First-principles data

Q: What does rev-vdW-DF2 give for senarmontite (Sb2O3) (ε_biax = +0.5% in the (001) plane) (remark: doubtful)?
A: The hole mass (harmonic mean over directions) is 2.178 m_e.

Task: estimate the revTPSS result for NiCo2SiGe in P3m1, No. 156 (shear strain of +6.75% between the [11-20] and [0001] directions).
Answer: computed band gap 0.0 eV

Task: estimate the rev-vdW-DF2 result for YbGePCl in R3m, No. 160.
Answer: volume 24 Å³ per atom

Q: What does DFT (PBEsol) give for PbSi3C4 in Pmm2, No. 25?
A: The volume is 12 Å³ per atom.

Task: estimate the PET-OMat-S (machine-learned potential) result for FeCo2NiB2 in Cm (-2% biaxial strain in the (010) plane).
Answer: energy relative to the unstrained cell 9.177 meV/atom and mean in-plane stress, positive in tension -8.544 GPa

Q: What does DFT (PBE) give for SbP4TaO10 in Pc, No. 7 (ε_biax = -0.5% in the (010) plane)?
A: The longest distance from O to its first shell of neighbours is 2.062 Å and the strain normal to the (010) plane is 0.435 %.

Task: estimate the DFT (PBEsol) result for intermetallic TaNbAl6 in P4/mmm, No. 123 (ε_biax = -1% in the (001) plane).
Answer: density of states within about 0.2 eV of the Fermi level 0.129 states/eV per atom, energy relative to the unstrained cell 3.564 meV/atom and mean in-plane stress, positive in tension -3.605 GPa

Q: What does DFT (LDA) give for InAl4PN6 in P3m1, No. 156?
A: The volume is 11 Å³ per atom.

Task: estimate the r²SCAN+rVV10 result for Mo3ReS8 (molybdenum rhenium sulfide) in Imm2, No. 44 (ε_biax = +2% in the (001) plane) (remark: doubtful).
Answer: density of states within about 0.4 eV of the Fermi level 0.244 states/eV per atom

Q: What does PET-OMat-S (machine-learned potential) give for Ti2V2Si3Ge in Pm?
A: The lowest optical phonon at the zone centre (negative if imaginary) is 140.0 cm⁻¹.

Task: estimate the WC result for In2AsP in P-4m2, No. 115 (remark: without LO-TO splitting).
Answer: highest zone-center phonon 299 cm⁻¹

Q: What does DFT (PBEsol) give for Ni2SeS in P-6m2, No. 187 (in the unit cell of V2SeS)?
A: The density of states within about 0.2 eV of the Fermi level is 0.771 states/eV per atom and the mean Fermi velocity is 3.041 10⁵ m/s.

Task: estimate the WC result for Al3GaO6 (aluminum gallium oxide) in R3, No. 146.
Answer: formation energy -2.9 eV per atom

Q: What does optB88-vdW give for LiPF6 in R-3, No. 148?
A: The computed smallest direct gap is 7.604 eV.

In the lab, unstrained PtSi (B31, Pnma) shows a band gap of 0 eV (a metal, no gap).
Q: What does DFT (PBE) give for orthorhombic PtSi (+1% [010] uniaxial strain)?
A: The computed band gap is 0.0 eV.

Task: estimate the MACE-MPA-0 (machine-learned potential) result for HfGeSiO6 in P2 (remark: without LO-TO splitting).
Answer: highest zone-center phonon 997 cm⁻¹

Q: What does DFT (PBE) give for intermetallic PbSn in R-3m, No. 166 (ε_biax = +3% in the (10-10) plane)?
A: The density of states within about 0.2 eV of the Fermi level is 0.555 states/eV per atom, the mean Fermi velocity is 12.31 10⁵ m/s and the mean in-plane stress, positive in tension is 0.926 GPa.

Q: What does DFT (PBEsol) give for scheelite-type YAsO4?
A: The computed band gap is 3.8 eV.

Task: estimate the MACE-MPA-0 (machine-learned potential) result for In2AlN3 (indium aluminum nitride) in I-4m2, No. 119 (in the unit cell of Ga2AlN3).
Answer: bulk modulus 327 GPa

Task: estimate the DFT (PBE) result for BaNaAgSnSe4 in C2, No. 5 (external pressure of 1 GPa) (remark: without LO-TO splitting).
Answer: highest zone-center phonon 226 cm⁻¹

Q: What does DFT (PBEsol) give for a nanosheet of Ru3Se4 (ruthenium selenide)?
A: The work function is 4.3 eV.

Task: estimate the SevenNet-0 (machine-learned potential) result for HfMoN2 (hafnium molybdenum nitride) in P-6m2, No. 187.
Answer: elastic constant C44 80.19 GPa, Poisson's ratio (Hill average) 0.369, longitudinal speed of sound in a polycrystal 5.633 km/s, transverse speed of sound in a polycrystal 2.569 km/s and elastic Debye temperature 392.7 K

Task: estimate the DFT (PBEsol) result for lithium niobite (LiNbO2) (under biaxial strain of +2% in the (11-20) plane, other dimensions fixed).
Answer: static dielectric constant 17

Q: What does HSEsol give for Ga2PSb in P-4m2, No. 115?
A: The computed smallest direct gap is 0.646 eV.